When a Zn atom (bonded to 4 O; 3.32 Å from the defect) at an O vacancy holding one H (charge +1; as H on metal; the missing O was bonded to 1 Ga and 2 Zn; nearest metals Zn at 2.1 Å, Ga at 2.2 Å, Zn at 2.5 Å, Zn at 3.3 Å and Ga at 3.8 Å) in InGaZnO₄ in a low-density amorphous state at 5.53 g/cm³ is calculated with DFT (r2SCAN) (remark: not checked against measurements; a learned potential made the glass; includes a lasting rearrangement of the glass; without the cell's charged background, about 0.2 eV higher per unit of positive charge; with the core hole its sign may differ), the Zn 1s XPS binding energy shift (initial-state approximation) referenced to the mean of all Zn sites in the defect-free film is -0.36 eV and the initial-state Zn 1s core-level shift (CLS) from the same atom's binding energy in the pristine structure is 0.04 eV.
We ran DFT (r2SCAN) on a Zn atom (bonded to 4 O; 3.62 Å from the defect) at interstitial H (charge -1; as H on metal; nearest metals Ga at 1.6 Å, Zn at 2.1 Å, In at 2.7 Å, Zn at 3.2 Å and Ga at 3.3 Å) in amorphous indium gallium zinc oxide with an atomic ratio of In:Ga:Zn = 1:3:6 (remark: not checked against measurements; a learned potential made the glass; usually not the lowest form at this charge; includes a lasting rearrangement of the glass; without the cell's charged background, about 0.2 eV higher per unit of positive charge; with the core hole its sign may differ) and found that its Zn 1s XPS binding energy shift (initial-state approximation) referenced to the mean of all Zn sites in the defect-free film is 0.39 eV and its initial-state Zn 1s core-level shift (CLS) from the same atom's binding energy in the pristine structure is 0.02 eV.
When a Zn atom (bonded to 4 O; 2.57 Å from the defect) at an O vacancy holding two H (charge +2; as one H on metal and a hydroxyl; the missing O was bonded to 2 In and 2 Zn; nearest metals Zn at 2.0 Å, In at 2.1 Å, In at 2.6 Å, Zn at 3.0 Å and Zn at 3.0 Å) in amorphous In-Zn oxide (In:Zn = 1:2) is calculated with DFT (r2SCAN) (remark: not checked against measurements; a learned potential made the glass; without the cell's charged background, about 0.2 eV higher per unit of positive charge; with the core hole its sign may differ), the Zn 1s XPS binding energy shift (initial-state approximation) referenced to the mean of all Zn sites in the defect-free film is -0.05 eV and the initial-state Zn 1s core-level shift (CLS) from the same atom's binding energy in the pristine structure is 0.15 eV.
We ran DFT (r2SCAN) on a Zn atom (with a share of the trapped electrons; neighbours O at 1.91, 1.97 and 2.32 Å; nearest metal Zn at 2.48 Å; 4.25 Å from the defect) at interstitial H (charge -1; as a hydroxyl; nearest metals Zn at 2.4 Å, Zn at 2.5 Å, In at 2.6 Å, Zn at 2.7 Å and In at 2.9 Å) in amorphous In-Zn oxide (In:Zn = 1:5) (remark: not checked against measurements; a learned potential made the glass; it may ionize in a larger cell; metals trap two of the electrons, and in HSE06 such forms are almost never as stable as charge +1; without the cell's charged background, about 0.2 eV higher per unit of positive charge; with the core hole its sign may differ) and found that its Zn 1s XPS binding energy shift (initial-state approximation) referenced to the mean of all Zn sites in the defect-free film is 0.60 eV and its initial-state Zn 1s core-level shift (CLS) from the same atom's binding energy in the pristine structure is 0.73 eV.
We ran DFT (r2SCAN) on a Zn atom (bonded to 3 O; 3.74 Å from the defect) at an O vacancy (charge 0; the missing O was bonded to 1 In, 1 Ga and 1 Zn; nearest metals In at 1.1 Å, Zn at 1.8 Å, Ga at 2.9 Å, Zn at 3.1 Å and Zn at 3.3 Å) in amorphous In-Ga-Zn oxide (In:Ga:Zn = 1:1:4) (remark: not checked against measurements; a learned potential made the glass; with the core hole its sign may differ) and found that its Zn 1s XPS binding energy shift (initial-state approximation) referenced to the mean of all Zn sites in the defect-free film is 0.88 eV and its initial-state Zn 1s core-level shift (CLS) from the same atom's binding energy in the pristine structure is 0.03 eV.
We ran DFT (r2SCAN) on a Zn atom (bonded to 4 O; 3.48 Å from the defect) at an O vacancy (charge 0; the missing O was bonded to 4 Zn; nearest metals Zn at 1.5 Å, Zn at 1.5 Å, Zn at 1.8 Å, Ga at 2.9 Å and Zn at 3.0 Å) in amorphous Ga-Zn mixed oxide with a molar Ga-to-Zn ratio of 1:2 (remark: not checked against measurements; a learned potential made the glass; with the core hole its sign may differ) and found that its Zn 1s XPS binding energy shift (initial-state approximation) referenced to the mean of all Zn sites in the defect-free film is -0.40 eV and its initial-state Zn 1s core-level shift (CLS) from the same atom's binding energy in the pristine structure is -0.10 eV.
We ran DFT (r2SCAN) on a Zn atom (bonded to 4 O; 2.66 Å from the defect) at interstitial H (charge -1; as a hydroxyl; nearest metals Zn at 2.2 Å, Ga at 2.3 Å, Zn at 2.5 Å, Zn at 2.6 Å and Zn at 2.7 Å) in amorphous Ga-Zn mixed oxide with a molar Ga-to-Zn ratio of 1:5 (remark: not checked against measurements; a learned potential made the glass; metals trap two of the electrons, and in HSE06 such forms are almost never as stable as charge +1; includes a lasting rearrangement of the glass; without the cell's charged background, about 0.2 eV higher per unit of positive charge; with the core hole its sign may differ) and found that its Zn 1s XPS binding energy shift (initial-state approximation) referenced to the mean of all Zn sites in the defect-free film is -0.19 eV and its initial-state Zn 1s core-level shift (CLS) from the same atom's binding energy in the pristine structure is -0.21 eV.
We ran DFT (r2SCAN) on a Zn atom (bonded to 3 O; to 4 O without the defect; 3.39 Å from the defect) at an O vacancy holding one H (charge -1; as H on metal; the missing O was bonded to 1 In, 1 Ga and 2 Zn; nearest metals Zn at 1.9 Å, Ga at 1.9 Å, In at 2.2 Å, Zn at 2.3 Å and Zn at 3.4 Å) in amorphous In-Ga-Zn oxide (In:Ga:Zn = 5:1:6) (remark: not checked against measurements; a learned potential made the glass; it may ionize in a larger cell; metals trap two of the electrons, and in HSE06 such forms are almost never as stable as charge +1; without the cell's charged background, about 0.2 eV higher per unit of positive charge; with the core hole its sign may differ) and found that its Zn 1s XPS binding energy shift (initial-state approximation) referenced to the mean of all Zn sites in the defect-free film is 0.21 eV and its initial-state Zn 1s core-level shift (CLS) from the same atom's binding energy in the pristine structure is 0.22 eV.
When a Zn atom (bonded to 4 O; 3.92 Å from the defect) at an O vacancy (charge 0; the missing O was bonded to 2 In and 2 Zn; nearest metals Zn at 1.7 Å, In at 1.8 Å, In at 2.5 Å, Zn at 2.6 Å and Zn at 3.5 Å) in amorphous indium gallium zinc oxide with an atomic ratio of In:Ga:Zn = 1:1:2 is calculated with DFT (r2SCAN) (remark: not checked against measurements; a learned potential made the glass; with the core hole its sign may differ), the Zn 1s XPS binding energy shift (initial-state approximation) referenced to the mean of all Zn sites in the defect-free film is -0.30 eV and the initial-state Zn 1s core-level shift (CLS) from the same atom's binding energy in the pristine structure is -0.20 eV.